Simulation summary

We ran r2SCAN meta-GGA on Pt3NbTi2 (Amm2, no. 38) (remark: doubtful: it includes the strain energy of another functional's geometry) and found that its formation energy is -0.6 eV per atom. When Ba2NiPtO6 (P3m1) is calculated with GGA-PBEsol, the formation energy is -1.7 eV per atom. We ran HSE06 hybrid DFT on ZrNi2In3 (P6/mmm) (remark: doubtful: it includes the strain energy of another functional's geometry) and found that its formation energy is -0.1 eV per atom. When CI5NS2 (P-1, no. 2) is calculated with GAM (remark: doubtful: it includes the strain energy of another functional's geometry), the formation energy is 0.1 eV per atom. We ran GGA-PBEsol on Ta2Mg4O9 (P3, no. 143) and found that its formation energy is -2.6 eV per atom. When Ti4Rh4AsP3 (P-43m) is calculated with r2SCAN meta-GGA, the formation energy is -1.1 eV per atom. We ran MACE-MPA-0 (machine-learned potential) on Sc3Te4 (I-43d, no. 220) and found that its formation energy is -1.1 eV per atom. When ordered In2.5Al0.5P2Bi (P3m1, no. 156) is calculated with r2SCAN+SOC, the formation energy is -0.2 eV per atom. We ran GGA-PBEsol on Sn3In5AuCo3 (Cm, no. 8) and found that its formation energy is -0.1 eV per atom. We ran RPA@r2SCAN on Ni2MgSrSi2 (P-3m1, no. 164) and found that its formation energy is -0.4 eV per atom. When Sn4Rh3 (R-3m, no. 166) is calculated with SevenNet-l3i5 (machine-learned potential), the formation energy is -0.4 eV per atom. When Y2Sc2InN5 (C2/m) is calculated with MACE-MPA-0 (machine-learned potential), the formation energy is -1.4 eV per atom. We ran r2SCAN+D4 on C38H52N2S2 (P-1, no. 2) (remark: doubtful: it includes the strain energy of another functional's geometry) and found that its formation energy is -0.1 eV per atom. When AlPd2Ge (P21/c, no. 14) is calculated with PET-MAD-S 1.6 (machine-learned potential), the formation energy is -0.6 eV per atom. When Fe2CoNi5 (Pmmm) is calculated with SevenNet-0 (machine-learned potential), the formation energy is 0.0 eV per atom. When hafnium monosulfide (P63/mmc, no. 194) is calculated with DFT-LDA, the formation energy is -1.7 eV per atom. We ran PET-OMAD-S (machine-learned potential) on Li2CaAg2As2 (R-3m) and found that its formation energy is -0.6 eV per atom. When Au3PSe4 (Pmn21) is calculated with DFT-LDA (remark: doubtful: it includes the strain energy of another functional's geometry), the formation energy is 0.1 eV per atom. When PtTaSi (Pnma, no. 62) is calculated with r2SCAN meta-GGA, the formation energy is -0.7 eV per atom. We ran PET-MAD-S 1.6 (machine-learned potential) on ZnHgAs2P2 (C2) (C2 order with 50% unlike pairs) and found that its formation energy is 0.0 eV per atom. When CrW2HfN2 (P4mm, no. 99) is calculated with HSE06 hybrid DFT (remark: doubtful: it includes the strain energy of another functional's geometry), the formation energy is -0.5 eV per atom. When Ni3Pt3GeSi2 (I-4m2, no. 119) is calculated with MACE-MPA-0 (machine-learned potential), the formation energy is -0.5 eV per atom. When Pd3V2S8 (P-3m1) is calculated with r2SCAN+SOC (remark: doubtful: it includes the strain energy of another functional's geometry), the formation energy is -0.7 eV per atom. When GaBSb2 (R3m, no. 160) is calculated with SCAN (remark: doubtful: it includes the strain energy of another functional's geometry), the formation energy is 0.3 eV per atom.